Relaxed structures from a DFT study of these cases:
- tetrakis(ethylmethylamido)hafnium adsorbed on amorphous InGaZnO4 with 6.9 OH per nm²
- the reaction O-H* + Hf(NEtMe)4 → O-Hf(NEtMe)3* + HNEtMe (Hf(NEtMe)4 = tetrakis(ethylmethylamido)hafnium) on amorphous InGaZnO4 with 6.9 OH per nm²
- the reaction Hf(NEtMe)4 → Hf(NEtMe)3* + NEtMe* (Hf(NEtMe)4 = tetrakis(ethylmethylamido)hafnium) on amorphous InGaZnO4 with 6.9 OH per nm²

They can include metastable forms and reference structures, such as a clean host or a free molecule. Learned potentials proposed many of the starting structures, and made any amorphous part.

A slab (C12Ga24H60HfIn24N4O110Zn24), relaxed in r2SCAN+rVV10 with the first 98 atoms held:
259
Lattice="15.4868 0 0 -0.1021 15.0352 0 0 0 35" pbc="T T F"
H 13.029 4.179 6.038
H 4.184 5.554 6
H 5.234 11.696 6.038
H 11.877 13.072 6
O 13.683 4.069 6.732
H 7.177 4.803 6.737
O 5.889 11.587 6.732
H 14.87 12.321 6.737
O 13.054 0.759 7.05
O 4.207 5.426 6.95
O 5.259 8.277 7.05
O 11.899 12.943 6.95
H 0.749 6.621 7.134
H 8.441 14.138 7.134
O 7.815 4.482 7.381
O 0.02 12 7.381
H 9.416 5.014 7.561
H 1.622 12.532 7.561
Zn 7.619 2.545 7.902
Zn 15.311 10.063 7.902
O 5.814 2.281 8.016
Zn 14.177 5.475 8.03
O 0.263 6.619 7.963
O 13.507 9.799 8.016
Zn 6.383 12.993 8.03
O 7.955 14.137 7.963
In 13.474 2.422 8.124
Zn 4.81 3.884 8.088
Ga 4.793 6.894 8.071
In 5.679 9.94 8.124
Zn 12.502 11.401 8.088
Ga 12.486 14.412 8.071
O 10.194 4.968 8.162
O 2.399 12.485 8.162
O 9.234 1.816 8.442
O 1.44 9.334 8.442
O 5.685 5.521 9.051
O 12.799 6.346 9.114
O 13.377 13.039 9.051
O 5.005 13.863 9.114
O 3.44 1.095 9.243
Ga 9.948 3.357 9.173
Zn 7.566 5.383 9.236
O 11.132 8.613 9.243
Ga 2.154 10.875 9.173
Zn 15.258 12.901 9.236
O 14.334 3.949 9.269
O 6.54 11.467 9.269
O 11.721 3.012 9.376
O 3.424 4.023 9.447
H 2.582 4.517 9.396
In 10.544 6.698 9.402
O 3.55 7.158 9.45
O 3.927 10.53 9.376
O 11.116 11.54 9.447
H 10.275 12.035 9.396
In 2.75 14.216 9.402
O 11.243 14.676 9.45
In 5.529 0.868 9.578
In 1.426 7.387 9.645
In 13.221 8.385 9.578
In 9.118 14.905 9.645
O 13.868 1.059 9.787
O 6.073 8.577 9.787
O 8.496 6.919 9.881
O 0.701 14.436 9.881
O 8.463 3.826 10.243
O 0.668 11.343 10.243
O 7.379 0.467 10.582
In 12.734 4.636 10.6
O 1.461 5.46 10.619
O 15.071 7.985 10.582
In 4.939 12.154 10.6
O 9.153 12.978 10.619
Ga 15.463 0.855 10.681
O 1.015 2.371 10.734
Zn 0.083 4.048 10.749
Ga 7.668 8.372 10.681
O 8.707 9.889 10.734
Zn 7.775 11.566 10.749
In 12.019 1.399 10.783
In 4.501 5.53 10.838
In 4.225 8.917 10.783
In 12.194 13.047 10.838
In 3.087 2.375 10.89
In 10.779 9.893 10.89
O 10.985 5.633 11.12
O 3.19 13.151 11.12
O 5.166 2.21 11.183
O 12.858 9.728 11.183
O 9.916 1.225 11.385
Zn 8.12 2.108 11.381
O 2.121 8.743 11.385
Zn 0.326 9.626 11.381
Zn 7.973 4.783 11.968
O 14.294 5.046 11.964
Zn 0.179 12.3 11.968
O 6.499 12.564 11.964
O 6.329 5.741 11.819
O 14.009 13.253 11.875
O 12.482 3.009 11.981
O 4.725 10.512 11.979
O 2.746 0.637 12.117
O 3.533 4.289 12.218
O 11.236 11.786 12.201
Zn 14.946 6.886 12.318
O 10.412 8.149 12.262
Zn 7.166 14.384 12.284
Ga 1.907 5.091 12.438
O 4.289 7.408 12.411
Ga 9.609 12.578 12.428
O 11.994 14.924 12.429
O 15.105 0.854 12.522
O 7.304 8.346 12.524
Ga 10.646 6.371 12.836
O 7.45 3.008 12.883
O 15.145 10.497 12.906
Ga 2.812 13.896 12.864
Ga 10.38 0.468 13.073
Ga 6.067 7.084 13.062
Ga 2.59 8.012 13.115
Ga 13.791 14.618 13.085
O 0.885 3.73 13.189
O 1.34 6.665 13.213
O 8.595 11.215 13.176
O 9.045 14.154 13.203
In 5.419 2.304 13.282
O 9.245 5.204 13.284
In 13.102 9.857 13.281
O 1.407 12.702 13.328
In 1.462 1.647 13.445
O 6.28 0.372 13.641
In 13.28 3.93 13.593
In 9.056 9.094 13.558
In 5.495 11.414 13.608
O 13.923 7.897 13.67
O 12.022 5.654 13.901
O 4.254 13.154 13.886
O 10.249 1.952 14.127
Zn 8.946 3.311 14.087
O 2.475 9.539 14.139
Zn 1.14 10.892 14.138
O 3.483 2.296 14.518
O 2.014 14.887 14.455
O 11.216 9.83 14.556
O 6.617 6.661 14.727
O 13.218 11.505 14.72
Ga 13.303 6.621 14.812
O 9.671 7.381 14.784
Ga 5.565 14.109 14.757
O 14.368 14.5 14.835
Zn 8.406 5.981 14.945
O 5.578 3.637 14.951
Ga 0.563 4.135 14.996
O 14.47 5.108 15.009
Ga 8.333 11.707 14.963
O 6.721 12.616 15
O 13.072 2.47 15.092
O 5.293 10.021 15.172
H 14.081 11.578 15.184
Zn 0.722 13.649 15.187
H 6.436 3.886 15.346
O 3.677 7.439 15.301
O 0.674 2.311 15.436
O 9.968 12.37 15.412
O 11.468 15.012 15.446
Ga 11.428 1.809 15.538
O 2.175 4.761 15.538
Ga 3.664 9.275 15.538
O 8.391 9.907 15.482
Zn 14.545 1.379 15.721
O 8.236 4.162 15.683
Ga 11.612 11.344 15.701
O 0.306 11.781 15.707
Ga 3.868 3.746 15.76
In 2.867 0.838 16.088
Zn 5.436 6.566 16.162
In 10.499 8.562 16.218
O 12.437 7.354 16.31
Zn 13.153 14.037 16.258
O 4.732 14.862 16.263
Ga 2.726 6.284 16.43
Zn 6.734 9.633 16.449
Ga 10.432 13.839 16.443
H 8.747 3.878 16.452
H 0.594 11.497 16.58
H 5.427 0.345 16.82
O 4.253 5.259 16.879
H 13.038 7.838 16.89
O 10.537 2.482 16.981
O 11.93 12.797 16.958
O 1.403 14.561 17.013
O 2.914 9.689 17.147
O 3.636 2.457 17.199
O 11.63 10.084 17.165
H 7.888 6.203 17.344
O 14.186 0.368 17.365
O 6.042 7.978 17.424
H 7.988 12.197 17.422
O 9.149 14.619 17.412
H 9.456 0.525 17.503
O 1.543 7.061 17.513
H 3.18 10.551 17.479
H 0.668 14.928 17.525
H 11.099 2.987 17.576
H 1.79 7.99 17.635
H 5.627 12.002 17.826
O 9.227 8.238 17.899
H 3.279 2.816 18.017
H 5.278 8.246 17.959
H 11.433 10.495 18.014
H 9.08 10.923 17.977
H 13.696 0.763 18.09
H 6.843 5.008 18.136
H 8.601 4.841 18.228
C 7.782 5.584 18.24
C 8.161 11.46 18.229
H 9.468 7.405 18.336
N 7.06 10.481 18.25
H 4.972 10.487 18.492
C 5.804 11.188 18.546
N 7.826 6.392 19.432
Hf 7.471 8.481 19.365
H 5.789 11.629 19.549
C 8.352 12.259 19.515
H 9.308 12.783 19.485
H 5.294 6.389 19.638
H 10.177 9.793 19.569
H 7.583 13.022 19.629
H 3.817 7.346 19.784
H 3.484 10.061 19.93
C 4.801 7.158 20.235
N 5.629 8.355 20.298
H 10.836 7.561 20.431
H 8.331 11.597 20.381
H 8.627 4.766 20.486
H 6.877 4.871 20.523
C 7.794 5.487 20.572
C 10.049 9.566 20.631
H 12.065 8.78 20.821
N 8.652 9.211 20.874
C 11.036 8.465 21.011
C 3.634 9.753 20.966
H 4.619 6.744 21.24
H 2.938 8.939 21.169
C 5.08 9.334 21.226
H 5.723 10.22 21.219
H 10.296 10.488 21.178
H 3.366 10.588 21.617
C 7.862 6.153 21.93
H 8.79 6.713 22.046
H 7.03 6.845 22.071
H 10.958 8.206 22.068
H 5.127 8.931 22.255
C 8.313 9.429 22.267
H 7.305 9.084 22.484
H 8.372 10.497 22.53
H 7.814 5.396 22.715
H 8.99 8.893 22.946

A slab (C12Ga24H60HfIn24N4O110Zn24), relaxed in r2SCAN+rVV10 with the first 98 atoms held:
259
Lattice="15.4868 0 0 -0.1021 15.0352 0 0 0 35" pbc="T T F"
H 13.029 4.179 6.038
H 4.184 5.554 6
H 5.234 11.696 6.038
H 11.877 13.072 6
O 13.683 4.069 6.732
H 7.177 4.803 6.737
O 5.889 11.587 6.732
H 14.87 12.321 6.737
O 13.054 0.759 7.05
O 4.207 5.426 6.95
O 5.259 8.277 7.05
O 11.899 12.943 6.95
H 0.749 6.621 7.134
H 8.441 14.138 7.134
O 7.815 4.482 7.381
O 0.02 12 7.381
H 9.416 5.014 7.561
H 1.622 12.532 7.561
Zn 7.619 2.545 7.902
Zn 15.311 10.063 7.902
O 5.814 2.281 8.016
Zn 14.177 5.475 8.03
O 0.263 6.619 7.963
O 13.507 9.799 8.016
Zn 6.383 12.993 8.03
O 7.955 14.137 7.963
In 13.474 2.422 8.124
Zn 4.81 3.884 8.088
Ga 4.793 6.894 8.071
In 5.679 9.94 8.124
Zn 12.502 11.401 8.088
Ga 12.486 14.412 8.071
O 10.194 4.968 8.162
O 2.399 12.485 8.162
O 9.234 1.816 8.442
O 1.44 9.334 8.442
O 5.685 5.521 9.051
O 12.799 6.346 9.114
O 13.377 13.039 9.051
O 5.005 13.863 9.114
O 3.44 1.095 9.243
Ga 9.948 3.357 9.173
Zn 7.566 5.383 9.236
O 11.132 8.613 9.243
Ga 2.154 10.875 9.173
Zn 15.258 12.901 9.236
O 14.334 3.949 9.269
O 6.54 11.467 9.269
O 11.721 3.012 9.376
O 3.424 4.023 9.447
H 2.582 4.517 9.396
In 10.544 6.698 9.402
O 3.55 7.158 9.45
O 3.927 10.53 9.376
O 11.116 11.54 9.447
H 10.275 12.035 9.396
In 2.75 14.216 9.402
O 11.243 14.676 9.45
In 5.529 0.868 9.578
In 1.426 7.387 9.645
In 13.221 8.385 9.578
In 9.118 14.905 9.645
O 13.868 1.059 9.787
O 6.073 8.577 9.787
O 8.496 6.919 9.881
O 0.701 14.436 9.881
O 8.463 3.826 10.243
O 0.668 11.343 10.243
O 7.379 0.467 10.582
In 12.734 4.636 10.6
O 1.461 5.46 10.619
O 15.071 7.985 10.582
In 4.939 12.154 10.6
O 9.153 12.978 10.619
Ga 15.463 0.855 10.681
O 1.015 2.371 10.734
Zn 0.083 4.048 10.749
Ga 7.668 8.372 10.681
O 8.707 9.889 10.734
Zn 7.775 11.566 10.749
In 12.019 1.399 10.783
In 4.501 5.53 10.838
In 4.225 8.917 10.783
In 12.194 13.047 10.838
In 3.087 2.375 10.89
In 10.779 9.893 10.89
O 10.985 5.633 11.12
O 3.19 13.151 11.12
O 5.166 2.21 11.183
O 12.858 9.728 11.183
O 9.916 1.225 11.385
Zn 8.12 2.108 11.381
O 2.121 8.743 11.385
Zn 0.326 9.626 11.381
Zn 7.973 4.783 11.968
O 14.294 5.046 11.964
Zn 0.179 12.3 11.968
O 6.499 12.564 11.964
O 6.314 5.736 11.877
O 14.001 13.249 11.882
O 12.477 2.999 11.969
O 4.693 10.521 11.972
O 2.755 0.629 12.128
O 10.423 8.134 12.099
O 3.535 4.282 12.211
O 11.235 11.803 12.203
Zn 14.944 6.882 12.295
Zn 7.145 14.38 12.272
Ga 1.907 5.075 12.435
O 4.294 7.419 12.435
Ga 9.607 12.587 12.426
O 15.104 0.824 12.531
O 7.31 8.378 12.524
O 11.976 14.931 12.469
O 7.455 2.977 12.901
Ga 10.602 6.362 12.861
O 15.126 10.501 12.904
Ga 2.816 13.879 12.877
Ga 10.35 0.487 13.043
Ga 6.091 7.111 13.08
Ga 2.569 7.999 13.088
Ga 13.776 14.601 13.109
O 0.909 3.702 13.189
O 1.34 6.642 13.213
O 8.628 11.236 13.221
O 9.047 14.151 13.221
In 5.438 2.292 13.284
O 9.219 5.143 13.322
In 13.088 9.864 13.286
O 1.42 12.668 13.325
In 9.169 9.143 13.449
In 1.458 1.615 13.451
In 13.272 3.88 13.594
In 5.458 11.399 13.61
O 6.327 0.355 13.679
O 13.943 7.892 13.658
O 12.042 5.613 13.876
O 4.275 13.173 13.904
Zn 1.118 10.867 14.15
O 10.152 1.869 14.198
Zn 8.92 3.349 14.167
O 2.408 9.46 14.179
O 9.801 7.339 14.447
O 3.524 2.232 14.531
O 11.179 9.819 14.47
O 1.972 14.85 14.459
Ga 13.356 6.562 14.751
O 6.672 6.942 14.822
O 13.149 11.452 14.816
Ga 5.639 14.069 14.796
O 5.537 3.791 14.851
O 14.254 14.416 14.881
O 13.041 2.328 15.002
Ga 0.572 4.083 14.996
O 14.475 5.032 15.01
Ga 8.316 11.624 15.023
O 6.688 12.502 15.012
O 5.252 9.888 15.065
H 8.384 0.028 15.188
Zn 8.514 6.084 15.188
Zn 0.671 13.622 15.203
H 6.396 3.917 15.311
H 14.005 11.559 15.28
O 0.647 2.262 15.421
O 3.711 7.388 15.421
O 8.386 9.8 15.457
Ga 11.374 1.828 15.584
O 2.182 4.708 15.559
Ga 3.618 9.227 15.563
Zn 14.523 1.304 15.707
O 8.116 4.229 15.741
Zn 6.76 8.86 15.724
O 0.322 11.75 15.73
O 9.901 12.306 15.677
Ga 3.866 3.696 15.756
Ga 11.536 11.243 15.801
O 11.342 15.031 15.873
In 2.918 0.753 16.079
In 10.577 8.301 16.077
O 8.303 14.786 16.112
Zn 5.442 6.439 16.216
O 12.525 7.241 16.282
O 4.785 14.82 16.292
Zn 13.004 14.003 16.379
H 8.628 3.948 16.512
Ga 2.727 6.22 16.485
Ga 9.929 14.008 16.482
H 0.715 11.476 16.566
H 5.485 0.348 16.798
O 10.619 2.959 16.794
H 13.091 7.824 16.803
O 4.249 5.174 16.936
H 11.224 3.666 17.039
O 9.192 7.007 17.001
O 1.427 14.531 17.035
O 2.842 9.811 17.102
O 11.458 9.855 17.083
O 3.676 2.39 17.184
O 12.039 12.559 17.186
O 6.325 7.836 17.339
O 14.225 0.306 17.362
H 8.468 7.368 17.529
H 3.345 10.502 17.541
H 0.679 14.954 17.485
O 1.522 6.989 17.553
H 1.756 7.92 17.668
H 3.357 2.743 18.019
H 5.791 8.237 18.029
H 13.835 0.711 18.14
H 11.43 10.161 18.081
H 14.148 11.763 18.077
H 9.308 0.898 18.175
H 11.811 0.902 18.204
H 8.577 12.257 18.192
H 15.264 13.111 18.34
H 7.732 13.793 18.353
N 9.862 13.923 18.451
C 8.587 13.216 18.72
C 14.609 12.388 18.847
C 9.868 0.307 18.91
C 11.238 0.916 19.131
H 9.321 10.479 19.135
Hf 11.63 12.628 19.26
H 11.145 1.958 19.438
H 10.052 8.919 19.435
N 11.371 10.545 19.535
H 15.248 11.736 19.457
H 12.385 8.689 19.609
N 13.587 13.055 19.642
H 9.297 0.348 19.839
C 10.043 9.966 19.78
H 13.413 10.114 19.818
H 8.452 13.017 19.787
H 11.787 0.373 19.905
H 14.653 14.825 20.015
C 12.436 9.692 20.057
C 14.158 14.013 20.576
H 0.607 13.123 21.048
H 12.386 9.57 21.145
H 13.338 14.467 21.139
C 9.548 10.017 21.219
N 10.966 13.149 21.187
H 9.147 14.178 21.226
H 8.578 9.521 21.296
H 9.44 11.05 21.549
C 15.178 13.432 21.553
H 12.536 11.808 21.676
H 10.233 9.508 21.898
C 9.942 13.882 21.908
H 10.971 0.813 21.966
H 14.769 12.567 22.078
C 11.792 12.439 22.163
H -0.037 14.185 22.296
H 9.465 13.208 22.642
C 10.53 0.09 22.654
H 11.178 11.793 22.808
H 12.349 13.121 22.819
H 9.695 0.575 23.165
H 11.175 14.878 23.409

A slab (C12Ga24H60HfIn24N4O110Zn24), relaxed in r2SCAN+rVV10 with the first 98 atoms held:
259
Lattice="15.4868 0 0 -0.1021 15.0352 0 0 0 35" pbc="T T F"
H 13.029 4.179 6.038
H 4.184 5.554 6
H 5.234 11.696 6.038
H 11.877 13.072 6
O 13.683 4.069 6.732
H 7.177 4.803 6.737
O 5.889 11.587 6.732
H 14.87 12.321 6.737
O 13.054 0.759 7.05
O 4.207 5.426 6.95
O 5.259 8.277 7.05
O 11.899 12.943 6.95
H 0.749 6.621 7.134
H 8.441 14.138 7.134
O 7.815 4.482 7.381
O 0.02 12 7.381
H 9.416 5.014 7.561
H 1.622 12.532 7.561
Zn 7.619 2.545 7.902
Zn 15.311 10.063 7.902
O 5.814 2.281 8.016
Zn 14.177 5.475 8.03
O 0.263 6.619 7.963
O 13.507 9.799 8.016
Zn 6.383 12.993 8.03
O 7.955 14.137 7.963
In 13.474 2.422 8.124
Zn 4.81 3.884 8.088
Ga 4.793 6.894 8.071
In 5.679 9.94 8.124
Zn 12.502 11.401 8.088
Ga 12.486 14.412 8.071
O 10.194 4.968 8.162
O 2.399 12.485 8.162
O 9.234 1.816 8.442
O 1.44 9.334 8.442
O 5.685 5.521 9.051
O 12.799 6.346 9.114
O 13.377 13.039 9.051
O 5.005 13.863 9.114
O 3.44 1.095 9.243
Ga 9.948 3.357 9.173
Zn 7.566 5.383 9.236
O 11.132 8.613 9.243
Ga 2.154 10.875 9.173
Zn 15.258 12.901 9.236
O 14.334 3.949 9.269
O 6.54 11.467 9.269
O 11.721 3.012 9.376
O 3.424 4.023 9.447
H 2.582 4.517 9.396
In 10.544 6.698 9.402
O 3.55 7.158 9.45
O 3.927 10.53 9.376
O 11.116 11.54 9.447
H 10.275 12.035 9.396
In 2.75 14.216 9.402
O 11.243 14.676 9.45
In 5.529 0.868 9.578
In 1.426 7.387 9.645
In 13.221 8.385 9.578
In 9.118 14.905 9.645
O 13.868 1.059 9.787
O 6.073 8.577 9.787
O 8.496 6.919 9.881
O 0.701 14.436 9.881
O 8.463 3.826 10.243
O 0.668 11.343 10.243
O 7.379 0.467 10.582
In 12.734 4.636 10.6
O 1.461 5.46 10.619
O 15.071 7.985 10.582
In 4.939 12.154 10.6
O 9.153 12.978 10.619
Ga 15.463 0.855 10.681
O 1.015 2.371 10.734
Zn 0.083 4.048 10.749
Ga 7.668 8.372 10.681
O 8.707 9.889 10.734
Zn 7.775 11.566 10.749
In 12.019 1.399 10.783
In 4.501 5.53 10.838
In 4.225 8.917 10.783
In 12.194 13.047 10.838
In 3.087 2.375 10.89
In 10.779 9.893 10.89
O 10.985 5.633 11.12
O 3.19 13.151 11.12
O 5.166 2.21 11.183
O 12.858 9.728 11.183
O 9.916 1.225 11.385
Zn 8.12 2.108 11.381
O 2.121 8.743 11.385
Zn 0.326 9.626 11.381
Zn 7.973 4.783 11.968
O 14.294 5.046 11.964
Zn 0.179 12.3 11.968
O 6.499 12.564 11.964
O 6.319 5.744 11.872
O 14 13.236 11.88
O 12.489 2.998 11.972
O 4.651 10.536 11.971
O 10.426 8.14 12.103
O 2.711 0.588 12.189
O 3.539 4.331 12.191
O 11.234 11.786 12.209
Zn 7.23 14.35 12.214
Zn 14.956 6.87 12.294
Ga 1.902 5.071 12.438
O 4.302 7.447 12.426
Ga 9.607 12.566 12.441
O 11.981 14.935 12.429
O 15.159 0.832 12.538
O 7.3 8.393 12.516
O 7.395 3.009 12.892
Ga 10.587 6.367 12.854
O 15.182 10.508 12.919
Ga 2.842 13.877 12.875
Ga 13.784 14.649 13.036
Ga 10.358 0.477 13.087
Ga 6.085 7.123 13.063
Ga 2.574 7.994 13.104
O 0.898 3.716 13.196
O 1.334 6.648 13.218
O 8.587 11.201 13.192
O 9.056 14.134 13.213
In 5.439 2.221 13.282
O 9.21 5.143 13.328
In 13.128 9.854 13.273
O 1.413 12.723 13.337
In 9.145 9.123 13.432
O 6.328 0.305 13.522
In 1.565 1.628 13.616
In 13.225 3.92 13.599
O 13.955 7.905 13.649
In 5.476 11.38 13.594
O 12.017 5.655 13.876
O 4.254 13.131 13.937
O 10.125 1.938 14.159
O 3.524 2.444 14.205
Zn 8.843 3.345 14.165
Zn 1.163 10.861 14.186
O 2.447 9.434 14.275
O 9.796 7.346 14.455
O 11.204 9.787 14.519
Ga 5.652 14.091 14.691
O 2.076 14.866 14.699
Ga 13.318 6.611 14.754
O 6.724 6.874 14.774
O 13.204 11.379 14.817
O 14.288 14.489 14.804
Ga 0.51 4.137 14.977
O 14.424 5.092 15.006
O 5.348 9.79 14.959
Ga 8.259 11.574 14.999
O 6.677 12.521 15.029
O 12.922 2.452 15.078
Zn 0.614 13.623 15.053
Zn 8.549 6.049 15.182
H 14.086 11.521 15.238
O 3.743 7.217 15.267
O 0.529 2.322 15.433
O 11.318 14.958 15.441
O 5.67 2.731 15.486
Ga 3.769 9.043 15.524
O 8.398 9.759 15.463
O 9.857 12.249 15.515
Ga 11.3 1.769 15.569
Zn 14.411 1.389 15.652
O 2.102 4.598 15.676
Zn 6.811 8.761 15.749
Ga 11.536 11.25 15.73
O 0.288 11.782 15.685
H 6.439 3.253 15.784
Ga 3.827 3.415 15.756
O 8.168 4.205 15.801
H 5.494 1.017 15.981
O 5.154 0.096 16.113
Zn 5.523 6.29 16.139
In 10.523 8.358 16.087
Zn 13.031 13.986 16.162
O 12.487 7.343 16.269
Ga 2.834 6.072 16.441
In 3.011 0.15 16.539
Ga 10.338 13.758 16.475
H 8.696 3.915 16.558
O 4.37 4.945 16.707
H 0.463 11.708 16.653
H 13.071 7.861 16.834
H 2.048 2.438 16.893
H 3.167 12.178 16.912
O 11.869 12.729 16.933
O 2.985 2.202 17.034
O 9.173 7.039 17.004
O 10.47 2.404 17.057
H 4.851 12.716 17.056
O 11.371 9.959 17.182
O 0.947 14.359 17.197
O 14.017 0.347 17.278
O 6.204 7.753 17.3
O 3.563 9.297 17.321
H 0.115 14.864 17.336
O 9.09 14.439 17.55
H 11.033 2.978 17.583
H 8.5 7.333 17.628
H 3.894 10.151 17.609
C 3.915 12.578 17.609
H 9.335 0.352 17.66
O 1.882 6.903 17.702
H 13.935 11.706 17.695
H 5.475 8.185 17.767
H -0.051 9.746 17.779
H 2.277 7.769 17.872
H 11.062 10.336 18.012
H 13.632 0.73 18.07
N 3.412 13.822 18.218
H 0.147 2.042 18.283
H 1.622 9.992 18.257
H 4.111 11.827 18.386
H 5.187 0.067 18.48
C 0.595 10.227 18.532
N 0.381 11.665 18.539
C 14.446 12.006 18.622
H 14.343 13.104 18.657
Hf 1.421 13.352 19.141
C 4.437 14.47 19.095
C 0.387 2.278 19.322
H 0.953 3.212 19.336
H 6.008 12.975 19.257
H 2.135 1.058 19.39
H 0.381 9.752 19.496
H 13.585 10.323 19.693
H 4.001 0.097 19.782
C 13.691 11.403 19.802
H 14.939 2.45 19.86
H 12.691 11.837 19.859
C 5.32 13.528 19.897
C 1.202 1.157 19.964
H 2.725 10.722 20.048
N 0.449 14.894 20.039
H 4.731 12.828 20.487
H 14.051 0.401 20.59
H 5.93 14.122 20.579
H 14.211 11.594 20.745
N 2.239 12.6 20.882
C 14.813 14.853 20.943
H 1.51 1.477 20.974
C 2.697 11.228 21.016
H 14.47 13.826 21.079
H 3.712 11.177 21.442
H 2.049 10.624 21.665
H 15.184 0.209 21.937
H 2.214 14.405 21.913
C 2.449 13.355 22.108
H 3.514 13.317 22.395
H 0.548 12.878 23.028
C 1.608 12.874 23.289
H 1.879 11.862 23.594
H 1.753 13.528 24.151
